formula & space group & functional & average electron effective mass [m₀] \\
\hline
ordered Ga₀.₅Al₀.₅As & P3m1 & GGA-PBEsol & 0.06 \\